Simulation summary

compound  case  functional  shortest interfacial O-Cu bond, adsorbate O to substrate Cu [Å]  shortest interfacial P-Cu bond, adsorbate P to substrate Cu [Å]  largest adsorption-induced change in P-O bond length [Å]  largest adsorption-induced change in C-O bond length [Å]
P(OEt)3 adsorbed on bare Cu(111)  coverage 0.67 per nm², intact  r2SCAN+rVV10  2.37  2.20  -0.042  0.016